Task: estimate the HSE06 hybrid DFT result for Fe on Ge's site in rutile GeO2 (P42/mnm) (charge 0, spin 1, about D2h symmetry, nucleus: Ge with 6 O at 1.87 to 1.91 Å, 2.86 Å from the atom with the most spin, mean of 2 alike).
Answer: quadrupole coupling eQVzz/h of ⁷³Ge 20.1 MHz, field-gradient asymmetry η 0.79, net spin on the atom (in its Voronoi cell) -0.001 electrons, net s spin on the atom (in its PAW sphere) -0.001 electrons and net p spin on the atom (in its PAW sphere) -0.001 electrons